{"compound": "tetragonal Ta8Co", "space_group": "I4/mmm", "system": "(001)-plane biaxial strain: -3%, cell clamped out of plane", "method": "PBEsol", "DOS within ~0.2 eV of EF [states/eV per atom]": 0.759, "elastic strain energy [meV per atom]": 48.22, "average in-plane normal stress (+ tensile, − compressive) [GPa]": -16.56}
{"compound": "monoclinic TiMn2Te6", "space_group": "C2/m", "method": "HSE06", "calculated energy band gap [eV]": 0.00}
{"compound": "tetragonal Hf2ZrVO8", "space_group": "P-42m", "method": "r2SCAN", "optical extinction coefficient at a wavelength of 589 nm": 0.027, "refractive index at 193 nm": 2.406}
{"compound": "monoclinic PNO2F6", "space_group": "C2/m", "method": "HSE06+D3", "calculated energy band gap [eV]": 5.74}
{"compound": "fluorite-type SiO2", "space_group": "Fm-3m", "method": "non-SCC DFTB (tight binding)", "relative energy E_rel (reference: C2/m structure) [meV per atom]": 1384}
{"compound": "RbCaSbBr6", "space_group": "P312", "method": "HSE06", "bulk modulus [GPa]": 11}
{"compound": "La6TiNbBi10", "space_group": "P-31m", "system": "-1% biaxial strain in the (0001) plane", "method": "PBEsol", "remark": "doubtful", "elastic strain energy [meV per atom]": 1.940}
{"compound": "BaSrBi4O12", "space_group": "C2/m", "system": "+0.8% biaxial strain in the (001) plane", "method": "HSE06", "calculated minimum direct band gap [eV]": 2.746}
{"compound": "rhombohedral Zr4Ir2Co", "space_group": "R-3m", "system": "+1% isotropic strain within the (0001) plane", "method": "PET-OMat-S (machine-learned potential)", "elastic strain energy [meV per atom]": 1.805, "average in-plane normal stress (+ tensile, − compressive) [GPa]": 1.519}
{"compound": "orthorhombic CoPtNi2Si4", "space_group": "Pmm2", "method": "r2SCAN", "remark": "doubtful: the average over energy may be far from the value at the Fermi level itself, and can even change the other way", "DOS within ~0.2 eV of EF [states/eV per atom]": 0.194}
{"compound": "MgZnSe2", "space_group": "I-42d", "method": "MS1", "harmonic average of the effective mass of holes over crystal directions [m0]": 0.429}
{"compound": "orthorhombic Hf3SiO", "space_group": "Cmcm", "system": "sheared by +4.5% between the [100] and [010] axes", "method": "BEEF-vdW", "DOS within ~0.2 eV of EF [states/eV per atom]": 0.296}
{"compound": "cubic FeIr3", "space_group": "Pm-3m", "method": "r2SCAN", "length of lattice vector a [Å]": 3.817, "crystal density [g/cm³]": 18.89, "mean NN distance [Å]": 2.699, "experimental value": "a = 3.792 Å (chengdeite), density = 19.3 g/cm³ (chengdeite, X-ray density)"}
{"compound": "CsKUBr6", "space_group": "F-43m", "method": "PBEsol", "heat of formation [eV atom⁻¹]": -1.65}
{"compound": "Ti3HfCN3", "space_group": "P4/mmm", "method": "HSE06", "bulk modulus [GPa]": 290}
{"compound": "SrMg3SiN4", "space_group": "Cm", "method": "r2SCAN", "Debye temperature ΘD from the average sound velocity [K]": 668.8}
{"compound": "tetragonal PuGa", "space_group": "I4/mmm", "system": "uniaxial strain ∥ [110]: +2.25%, transverse dimensions constant", "method": "PBEsol", "mean NN distance [Å]": 2.853, "d_min(Ga–first shell) [Å]": 2.648, "distance from Ga to its farthest first-shell neighbor [Å]": 2.648}
{"compound": "Zr5Mn3", "space_group": "P4/mmm", "method": "PBEsol", "DOS within ~0.2 eV of EF [states/eV per atom]": 1.252}
{"compound": "AgGaS2", "space_group": "P3m1", "method": "HSE06", "remark": "doubtful: it includes the strain energy of another functional's geometry", "heat of formation [eV atom⁻¹]": -0.48, "experimental value": "AgGaS2 (I-42d): formation enthalpy = -302.8 kJ/mol (298 K, EMF)"}
{"compound": "trigonal MgMn7S4Se4", "space_group": "P3m1", "method": "r2SCAN", "remark": "not the ground state", "magnetic moment [μB per atom]": 2.19}
{"compound": "tetragonal Hg4SeSTe2", "space_group": "I-4", "method": "Stillinger-Weber (force field)", "mean atomic volume [Å³/atom]": 29.9}
{"compound": "cubic ScAgCd2", "space_group": "Fm-3m", "method": "SevenNet-l3i5 (machine-learned potential)", "arithmetic mean of the Voigt and Reuss shear moduli [GPa]": 10.88, "modulus of elasticity (Hill average) [GPa]": 31.00, "C11 [GPa]": 71.02, "C12 [GPa]": 67.75, "C44 [GPa]": 28.90, "isotropic Poisson ratio (VRH)": 0.425}
{"compound": "monoclinic Mg2Fe2Ge2N", "space_group": "C2/m", "system": "+0.5% isotropic strain within the (010) plane", "method": "r2SCAN", "distance from N to its farthest first-shell neighbor [Å]": 1.719, "out-of-plane strain ε⊥ for the (010) orientation [%]": -0.658}
{"compound": "gamma′-Ni3Al", "space_group": "Pm-3m", "system": "-0.8% uniaxial strain along [111]", "method": "EAM (force field)", "mean atomic volume [Å³/atom]": 11.0}